DFT results

Calculations on BaSr4O5 [R-3m] with DD-r2SCANH with spin-orbit coupling yield an excess of the least direct gap over the band gap by DD-r2SCANH of 0.00 eV. With DD-r2SCANH with spin-orbit coupling, we obtain for Ba4Ta2O9 [P63/m] an excess of the least direct gap over the band gap by DD-r2SCANH of 0.04 eV. Calculations on Mg<sub>2</sub>Cd<sub>3</sub>TeS<sub>4</sub> [I-4m2, no. 119] with DD-r2SCANH with spin-orbit coupling yield an excess of the least direct gap over the band gap by DD-r2SCANH of 0.00 eV. With DD-r2SCANH with spin-orbit coupling, we obtain for Cs<sub>2</sub>AgTaS<sub>4</sub> [Fddd, no. 70] an excess of the least direct gap over the band gap by DD-r2SCANH of 0.13 eV. With DD-r2SCANH with spin-orbit coupling, we obtain for PbZrO3 [Amm2] an excess of the least direct gap over the band gap by DD-r2SCANH of 0.30 eV. With DD-r2SCANH with spin-orbit coupling, we obtain for NaSrP [P-62m, no. 189] an excess of the least direct gap over the band gap by DD-r2SCANH of 0.00 eV. With DD-r2SCANH with spin-orbit coupling, we obtain for TlYW<sub>2</sub>O<sub>8</sub> [C2/c, no. 15] an excess of the least direct gap over the band gap by DD-r2SCANH of 0.09 eV. Calculations on double perovskite Sr2AlTaO6 [Fm-3m] with DD-r2SCANH with spin-orbit coupling yield an excess of the least direct gap over the band gap by DD-r2SCANH of 0.00 eV. Calculations on AgBiP2Se6 [R-3] with DD-r2SCANH with spin-orbit coupling yield an excess of the least direct gap over the band gap by DD-r2SCANH of 0.00 eV. With DD-r2SCANH with spin-orbit coupling, we obtain for lithium tetrachlorogallate (LiGaCl<sub>4</sub>) [P2<sub>1</sub>/c, no. 14] an excess of the least direct gap over the band gap by DD-r2SCANH of 0.00 eV. Calculations on Be2Ge2As3P [C2] with DD-r2SCANH with spin-orbit coupling yield an excess of the least direct gap over the band gap by DD-r2SCANH of 0.44 eV. With DD-r2SCANH with spin-orbit coupling, we obtain for Hf3TiO8 [P-1] an excess of the least direct gap over the band gap by DD-r2SCANH of 0.06 eV. Calculations on SrCaYBiO6 [P-1] with DD-r2SCANH with spin-orbit coupling yield an excess of the least direct gap over the band gap by DD-r2SCANH of 0.19 eV. With DD-r2SCANH with spin-orbit coupling, we obtain for Cu<sub>8</sub>SiS<sub>6</sub> [Pmn2<sub>1</sub>, no. 31] an excess of the least direct gap over the band gap by DD-r2SCANH of 0.00 eV. With DD-r2SCANH with spin-orbit coupling, we obtain for YInS<sub>2</sub> [R-3m, no. 166] an excess of the least direct gap over the band gap by DD-r2SCANH of 1.06 eV. Calculations on ordered Mg<sub>0.5</sub>Cd<sub>0.5</sub>O [R-3m, no. 166] with DD-r2SCANH with spin-orbit coupling yield an excess of the least direct gap over the band gap by DD-r2SCANH of 0.49 eV. Calculations on BaSbO2Cl [Cmcm] with DD-r2SCANH with spin-orbit coupling yield an excess of the least direct gap over the band gap by DD-r2SCANH of 0.02 eV. With DD-r2SCANH with spin-orbit coupling, we obtain for NaAlTe2 [I4/mcm] an excess of the least direct gap over the band gap by DD-r2SCANH of 0.11 eV. Calculations on ZrPdSn [F-43m] with DD-r2SCANH with spin-orbit coupling yield an excess of the least direct gap over the band gap by DD-r2SCANH of 0.69 eV. With DD-r2SCANH with spin-orbit coupling, we obtain for Sr<sub>3</sub>Zr<sub>2</sub>O<sub>7</sub> [I4/mmm, no. 139] an excess of the least direct gap over the band gap by DD-r2SCANH of 0.27 eV. With DD-r2SCANH with spin-orbit coupling, we obtain for delta-rubidium lead iodide an excess of the least direct gap over the band gap by DD-r2SCANH of 0.06 eV. Calculations on ZrRhAs [F-43m] with DD-r2SCANH with spin-orbit coupling yield an excess of the least direct gap over the band gap by DD-r2SCANH of 0.26 eV. With DD-r2SCANH with spin-orbit coupling, we obtain for AgZn<sub>3</sub>GaSe<sub>5</sub> [P1, no. 1] an excess of the least direct gap over the band gap by DD-r2SCANH of 0.00 eV. With DD-r2SCANH with spin-orbit coupling, we obtain for Cd2Si2As3P [C2] an excess of the least direct gap over the band gap by DD-r2SCANH of 0.00 eV.